Calculated properties

Task: estimate the rev-vdW-DF2 result for the band of the C-H stretch of CH bonded to two C and Hf (10 modes per cell) at the reacting site after the step O-H* + HfCp2Me2 → O-Hf(C5H5)2Me* + CH4 on α-cristobalite SiO2(101) slab bearing 4.9 single silanols (≡Si-OH) per square nanometer of surface (1.6 nm² cell) (remark: not checked against measurements; the product may have lower forms).
Answer: integrated IR absorption intensity per cell, polarised along the surface normal 3.3 km/mol

Task: estimate the HSE06-D3(BJ) result for the band of the bend of NH bonded to two Si (mixed with the antisymmetric Si-N stretch of NH bonded to two Si; 2 modes per cell) at the reacting site after the step O-H* + HfCl4 → O-HfCl3* + HCl on β-Si3N4(0001) with 6.0 OH/nm² and 6.0 NH/nm² (1.5 nm² cell) (remark: not checked against measurements; the product may have lower forms).
Answer: integrated IR absorption intensity per cell, polarised along the surface normal 25 km/mol

Q: What does DFT (PBEsol) give for the band of the O-H stretch of hydrogen-bonded OH bonded to two Hf (one mode per cell) at the reacting site before the step O-H* + InMe3 → O-InMe2* + CH4 on hydroxylated (-111) surface of monoclinic HfO2 with 2.3 terminal OH/nm² and 2.3 bridging OH/nm² (1.3 nm² cell) (remark: not checked against measurements; rough, from few k-points)?
A: The sum of the two in-plane components of the infrared intensity per cell is 2500 km/mol.

Task: estimate the rev-vdW-DF2 result for the band of the bend of NH bonded to Hf and Si (mixed with the N-C stretch of CH3 bonded to N; 2 modes per cell) at the reacting site after the step N-H* + Hf(NEtMe)4 → N-Hf(NEtMe)3* + HNEtMe on (NH2 + H)/Si(100)-(2×1) with one pair on every dimer and all pairs oriented alike along the row (1.2 nm² cell) (remark: not checked against measurements; the product may have lower forms).
Answer: integrated IR absorption intensity per cell, polarised along the surface normal 48 km/mol